compound	symmetry	functional	result
Ti<sub>2</sub>SiGeO<sub>8</sub>	Pmma	mBJ	hole mass (harmonic mean over directions) 2.070 m_e
Al3B3N3SbP2	P31m	r2SCAN	onset of strong absorption (10 per μm) 2.842 eV; reflectance at 589 nm 25.98 %; refractive index at 589 nm 3.077; extinction coefficient at 589 nm 0.078; refractive index at 193 nm 2.539; extinction coefficient at 193 nm 1.457